rev-vdW-DF2 run on CH₂C(N)NH adsorbate on the Ni/Si-terminated NiSi(111) facet finished: shortest bond from adsorbate C to surface Si = 2.00 Å, shortest bond from adsorbate N to surface Si = 1.74 Å, shortest bond from adsorbate N to surface Ni = 1.95 Å, C-H bond length within the adsorbate = 1.10 Å, C-C bond length within the adsorbate = 1.48 Å, longest C-N bond length within the adsorbate = 1.35 Å